First-principles data

V2Pd (Fmmm) / r2SCAN meta-GGA / theoretical band-gap energy 0.00 eV
Mg3HfTi2N6 (C2/m) / HSE06 hybrid DFT / theoretical band-gap energy 1.54 eV
ZrTiB4 (P6/mmm), (11-20) surface plane, film 4.6 angstroms in thickness / r2SCAN+D3(BJ) / theoretical band-gap energy 0.00 eV
Sc3CuZn3Si2 (P-62m) / r2SCAN meta-GGA / theoretical band-gap energy 0.00 eV
Pt2Cu3 (P42/m), (110) surface plane, film 8.2 angstroms in thickness / HISS / theoretical band-gap energy 0.00 eV
Cd2HgZnTe4 (Amm2) / HSE06 hybrid DFT / theoretical band-gap energy 1.10 eV
Ru2RhAl3 (P-3m1), (10-10) surface plane, film 18.2 angstroms in thickness / mBEEF / theoretical band-gap energy 0.00 eV
KSO4 (P-1) / DSH / theoretical band-gap energy 9.85 eV
NiAu2In, thin film exposing the (100) face, film thickness ca. 8 Å, Miller indices {110} in the underlying tetragonal lattice, Al substitution at the outermost In positions / HSE06 hybrid DFT / theoretical band-gap energy 0.00 eV
Mn3Ga2Al2, (100) film, about 8 Å thick (on the ordered crystal's own axes), with Tl for the outermost Al / PBEsol+DMFT / theoretical band-gap energy 0.00 eV
platinum diselenide (R-3m), two-dimensional (2D) nanosheet, N = 2 layers / HSE06+D3 / theoretical band-gap energy 1.44 eV [experimental value: PtSe2 (1T, P-3m1): band gap = 1.79 eV (monolayer, scanning tunneling spectroscopy)]
LaZrTe3 (C2/m) / r2SCAN meta-GGA / theoretical band-gap energy 0.00 eV